According to PBEsol, Heusler Ni₂TiGa in Fm3̄m (relaxed using the r2SCAN functional) (remark: the lattice has imaginary phonons at 295 K in one or more functionals) has a ballistic conductance per unit area across the (001) plane of 0.704 ×10¹⁵ S/m², a ballistic conductance per unit area across the (110) plane of 0.774 ×10¹⁵ S/m² and a ballistic conductance per unit area across the (111) plane of 0.822 ×10¹⁵ S/m².